formula; space group; case; functional; remark; result
calcium indium titanium oxide (CaIn2TiO6); R3, No. 146; -; G0W0+BSE; -; refractive index at 589 nm with excitons 2.219
Zr-Au-Ga compound ZrAuGa; F-43m, No. 216; +1.5% uniaxial strain along [001]; r2SCAN+rVV10; -; "energy relative to the unstrained cell 1.431 meV/atom; uniaxial stress, positive in tension 1.514 GPa"
manganese silicide (MnSi2); P4/mmm, No. 123; -; PBEsol; -; volume 12.7 Å³/atom
Ga2AlAsS3; Cm, No. 8; -; HSE06; -; volume 22.8 Å³/atom
La6Sb3Se2S; C2/m, No. 12; -; r²SCAN; -; volume 31.6 Å³/atom
RuGe2; I4/mcm; -; GAM; -; density of states within about 0.4 eV of the Fermi level 0.579 states/eV per atom
Al2TeS2; Cc, No. 9; -; PBEsol; -; bulk modulus 37 GPa
beta-SeO2; Pmc2_1, No. 26; -0.8% biaxial strain in the (001) plane; optB88-vdW; -; "energy relative to the unstrained cell 0.541 meV/atom; mean in-plane stress, positive in tension -0.627 GPa"
Au3Cu; Pm-3m; -; LDA (VWN); doubtful; density of states within about 0.2 eV of the Fermi level 0.331 states/eV per atom
V-Mn compound V3Mn; Cmmm, No. 65; -; HSE03; -; "density of states within about 0.2 eV of the Fermi level 0.793 states/eV per atom; mean Fermi velocity 4.496 10⁵ m/s"
ordered CSi0.5Ge1.5; Cm, No. 8; -; r²SCAN; -; "density 5.117 g/cm³; mean distance to the nearest neighbour 1.868 Å; lattice constant a 11.46 Å; lattice constant b 3.361 Å; lattice constant c 5.014 Å; β of the conventional cell 114.8 °"
nickel silver tin antimonide (Ni2Ag2SnSb); P4mm, No. 99; on the lattice of Ag2Au2SnSb; HSE06; -; lowest optical phonon at the zone centre (negative if imaginary) -70.78 cm⁻¹